Compound, System, Theory, Remark, Initial-state ΔBE(O 1s) vs. the O mean in the defect-free film [eV], Initial-state ΔBE(O 1s) vs. the same atom without the defect [eV]
am-InGaZnO4, "O atom (bonded to 2 Ga and 1 Zn; 2.53 Å from the defect) at interstitial H (charge -1; as H on metal; nearest metals Ga at 1.7 Å, Zn at 1.7 Å, Zn at 2.8 Å, Ga at 3.1 Å and Zn at 3.2 Å)", DFT (r2SCAN), "not checked against measurements; a learned potential made the glass; usually not the lowest form at this charge; without the cell's charged background, about 0.2 eV higher per unit of positive charge; with the core hole its sign may differ", -0.25, -0.10